Simulation summary

Crystal, Symmetry, Case, Functional, Remark, Result
CsK2Cl3, P-3m1, -, LDA, -, average high-frequency dielectric constant 2.451; zero-frequency electronic refractive index (directional average) 1.566; double refraction (ne − no) 0.007
Cu2Al2S3O, Pm, -, PBEsol, doubtful, average high-frequency dielectric constant 7.874; zero-frequency electronic refractive index (directional average) 2.806
ZnIn2Te4, P-42m, -, r2SCAN, doubtful, average high-frequency dielectric constant 8.639; zero-frequency electronic refractive index (directional average) 2.939
Cs2PdO2, Cmc21, -, PBEsol, doubtful, average high-frequency dielectric constant 5.583; zero-frequency electronic refractive index (directional average) 2.363
Li2SnPbBr6, Pm, -, GAM, doubtful, average high-frequency dielectric constant 3.940; zero-frequency electronic refractive index (directional average) 1.985
Al2SnSe, I-42d, "under biaxial strain of +3% in the (110) plane, other dimensions fixed", PBEsol, doubtful, average high-frequency dielectric constant 14.43; zero-frequency electronic refractive index (directional average) 3.799
NaAgCaPbCl6, R3, -, PBEsol+D3(BJ), -, average high-frequency dielectric constant 3.468; zero-frequency electronic refractive index (directional average) 1.862; double refraction (ne − no) -0.002
Ca2MgCdO4, Cmmm, -, r²SCAN+D3(BJ)-ATM, -, average high-frequency dielectric constant 3.949; zero-frequency electronic refractive index (directional average) 1.987
CaCd2Zn2Te5, Imm2, -, PBEsol, doubtful, average high-frequency dielectric constant 7.858; zero-frequency electronic refractive index (directional average) 2.803
LuNbO4, P2/c, -, r²SCAN+D3(BJ), -, average high-frequency dielectric constant 4.713; zero-frequency electronic refractive index (directional average) 2.171
CsSrGaCl6, P312, -, PBEsol, -, average high-frequency dielectric constant 2.587; zero-frequency electronic refractive index (directional average) 1.609; double refraction (ne − no) -0.070
NaRb2TlBr6, R-3, -, r2SCAN, -, average high-frequency dielectric constant 3.388; zero-frequency electronic refractive index (directional average) 1.841